DFT results

compound; symmetry; system; functional; result
NbNiAs; No. 62; -; PBEsol+DMFT; calculated bandgap energy 0.00 eV
Cu2CdSiS2Se2; No. 42; I atom occupying a Se lattice site (I(Se)), 1 of 8 replaced; r²SCAN; ΔE_sub 2.14 eV
Sr6Sn2O; No. 164; -; SevenNet-l3i5 (machine-learned potential); "isotropic shear modulus μ (Hill approximation) 5.88 GPa; Young's modulus (Voigt–Reuss–Hill average) 16.28 GPa; elastic constant C11 40.26 GPa; elastic constant C12 14.48 GPa; elastic constant C13 14.84 GPa; elastic constant C33 41.13 GPa"
Sc2C; No. 164; (11-20) facet, 11.5 Å thick layer; HSE; calculated bandgap energy 0.00 eV